Within r2SCAN meta-GGA, Ni3AuIn2 (#191) ((0001)-plane biaxial strain: -0.8%) is found to have a strain normal to the (0001) plane of 0.557 %.
Within r2SCAN meta-GGA, Tl2CdPbS4 (P4/nbm) is found to have a density of 6.718 g/cm³, a mean distance to the nearest neighbour of 2.750 Å, a lattice constant a of 7.865 Å and a lattice constant c of 6.846 Å.